Calculations on KTl (Cmce) with DFT-HSE06 yield a calculated bandgap of 0.4 eV.